{"formula": "Ba2U2O7", "sg": "Imma", "xc": "r2SCAN+U", "ΔE_f [eV/atom]": -3.54, "observed": "Ba2U2O7 (phase not stated): formation enthalpy -3740 kJ/mol (298.15 K, solution calorimetry)"}
{"formula": "GeAs4Te7", "sg": "P-3m1", "xc": "r2SCAN+D4", "ΔE_f [eV/atom]": 0.01}
{"formula": "Y2RhAg", "sg": "P4/mmm", "xc": "r2SCAN+rVV10", "ΔE_f [eV/atom]": -0.59}
{"formula": "V4Ga3", "sg": "I4/mmm", "xc": "DFT (r2SCAN)", "ΔE_f [eV/atom]": -0.22}